Compound	Symmetry	Theory	Density of states at the Fermi energy [per eV per atom]
tetragonal YPdGa₅	P4/mmm, tetragonal	r2SCAN meta-GGA	0.34
tetragonal ordered Zr₂In₀.₅Ga₀.₅	P4/mcc, tetragonal	r2SCAN meta-GGA	0.92
hexagonal Hf₄Zr₃	P6₃/m, hexagonal	r2SCAN meta-GGA	0.71
orthorhombic Ti₃W	Cmcm, orthorhombic	r2SCAN meta-GGA	1.41
monoclinic Y₈As₃S₄	C2/m, monoclinic	r2SCAN meta-GGA	0.36
monoclinic La₄SnPSe₂	P2/m, monoclinic	r²SCAN+rVV10	0.32
CaIn2Bi2	I4/mmm	r²SCAN+rVV10	0.41
tetragonal V₄FeIr₅	P4/mmm, tetragonal	r2SCAN meta-GGA	0.76